Al₂HfO₅ glass, Cr atom occupying an Al site (Cr_Al), averaged over sites | HSE06 (remark: this method failed its lab check; a learned potential made the glass) | transition level above valence band (0/-1): 3.89 eV | transition level below conduction band (0/-1): 1.84 eV